formula	symmetry	system	theory	average volume per atom [A^3/atom]
tetragonal Zn5Cu	P4/mmm	-	DFT-PBEsol	13.5
Fe14CoNi	I4/mmm	+1% biaxial strain in the (001) plane	DFT-PBEsol	11.1
Cd3SSeTe	Imm2	-	BLYP+D3(BJ)	29.5
PbSn2Mg2Te5	I4mm	+3% uniaxial strain along [110]	DFT-HSE06	31.2
hexagonal BaNiS3	P6_3/mmc	-	DFT-r2SCAN	21.7
monoclinic In3Al2P2N2As	Pm	+3% uniaxial strain parallel to [001]	SG4	19.4
tetragonal SrCu2O2	I4_1/amd	biaxial ε_∥ = +2%, (001) plane	PET-OMat-S (machine-learned potential)	15.4
rhombohedral LiLuS2	R-3m	biaxial ε_∥ = -1.5%, (0001) plane	DFT-HSE06	19.0
Ni5Ag3In4	P3m1	+4.5% uniaxial strain along [11-20]	MACE-MPA-0 (machine-learned potential)	16.1
monoclinic C7H4BrNS	P2_1	-	SevenNet-0+D3(BJ) (machine-learned potential)	12.1
rhombohedral MgLa2SiO6	R-3	-	DFT-r2SCAN	11.0
Y3BiO6	R-3	-	vdW-DF2	16.6
tetragonal MoAg4	I4/mmm	-	PET-MAD-S 1.6 (machine-learned potential)	16.8
trigonal VZrPt2S8	P3m1	-	r²SCAN+D3(BJ)	19.3
triclinic CoRh3Bi4P4	P1	-	DFT-r2SCAN	19.2
hexagonal Cs4K2SbP	P-6m2	-1% uniaxial strain parallel to [0001]	DFT-r2SCAN	46.4
TiSn3S7Te	P3m1	-	r²SCAN+rVV10	23.2
C6H4F4Cl2N2	P-1	-	r²SCAN+D3(BJ)	12.8
KBiSSe	P2/m	-	DFT-r2SCAN	29.0
hexagonal Mo3Co2Ni	P-6m2	-	PET-OMat-S (machine-learned potential)	13.3
trigonal LaTiTaO6	P-31c	-	DFT-PBEsol	13.3
La2CuN3	Immm	-1.2% biaxial strain in the (100) plane	DFT-r2SCAN	14.8
Zn2HgSe2Te	Cm	-	DFT-PBEsol	26.2
Y2Pt3PdCd2	P3m1	-	N12	19.8
orthorhombic TaMoAuAl5	Pmm2	-	AM05	15.4
triclinic Zn3SnHg2S6	P1	-3.6% uniaxial strain parallel to [100]	DFT-r2SCAN	23.3
monoclinic CdClI	C2/m	-	PBEsol+D3(BJ)	27.9
Ba6SnO8	Fm-3m	-	DFT-r2SCAN	20.9
monoclinic cesium diuranate	C2/m	biaxial ε_∥ = +1.5%, (001) plane	DFT (LDA)	18.9
monoclinic Cd3Hg2ZnTe6	Cm	biaxial ε_∥ = -1.5%, (001) plane	Stillinger-Weber (force field)	32.3
rhombohedral CaGeC2O6	R-3	-	DFT-PBEsol	12.0
rhombohedral HfZn3Ga3	R-3m	biaxial ε_∥ = -1%, (0001) plane	r²SCAN+SOC	17.4